## interstitial Ge in Si-rich a-SiN:H (13 at.% H), mean of per-cell minimum-energy sites
r2SCAN+rVV10 on r2SCAN geometries results
remark: not checked against measurements; the glass is a bond-switching model; a charge between them is left out, as it didn't stay on the guest; inside a band
transition level (2+/4+) above E_v: -0.68 eV

## Au_2 on TiN(111):F, with F in all sites of the next N layer, minimum-energy surface-parallel geometry
r2SCAN+rVV10 results
remark: an idealized termination
shortest Au-Au distance in the cluster: 2.48 Å
shortest bond length to surface F: 2.89 Å
total Bader charge of the cluster: 0.04 e
sum of the Hirshfeld spin moments of the cluster atoms: 0.0 μ_B
cluster adhesion energy referenced to the unrelaxed gas-phase cluster in its supported shape (positive means bound): 0.41 eV

## periclase (MgO), Sb substitutional on Mg (Sb_Mg), N_defect = 1e20 cm^-3, charge state -1, free-carrier scattering omitted
r2SCAN + T-matrix and Boltzmann transport results
remark: this method missed its lab check on dopants that give free carriers; the defect's scattering is probably a little low
mode-averaged phonon-defect scattering rate at ν = 2 THz: 640 ns⁻¹
mode-averaged phonon-defect scattering rate at ν = 3 THz: 630 ns⁻¹
mode-averaged phonon-defect scattering rate at ν = 4 THz: 440 ns⁻¹
mode-averaged phonon-defect scattering rate at ν = 6 THz: 370 ns⁻¹
mode-averaged phonon-defect scattering rate at ν = 8 THz: 250 ns⁻¹
mode-averaged phonon-defect scattering rate at ν = 12 THz: 280 ns⁻¹

## wurtzite ZnO (P63mc), C on O's site, net spin 2 μB at charge 0 and 1 μB at charge -1
r²SCAN results
remark: one charge would lose its carrier to a band; such energies were too low in their lab check
E_abs for electron photoemission to the conduction band from q = -1 (vertical): 0.53 eV
E_em for hole capture at q = -1 (vertical, if radiative): 0.73 eV